Computed values

Crystal	Space group	System	Functional	Remark	HSE06-calculated migration energy E_m of H_i along the easiest route [eV]
titanite-type CaAlTaO5	-	ion: H, by: interstitial, directions: 1	HSE06 (on a learned potential's structures, which DFT didn't relax again where its forces were small, with any size correction from that potential's own relaxations, and in HSE06's lattice)	-	0.65
Ba2YNbO6	Fm-3m	ion: H, by: interstitial, directions: 1	a search for hops corrected in HSE06 (with a learned potential, which alone relaxed some or all structures)	here with no correction for the supercell's size	0.6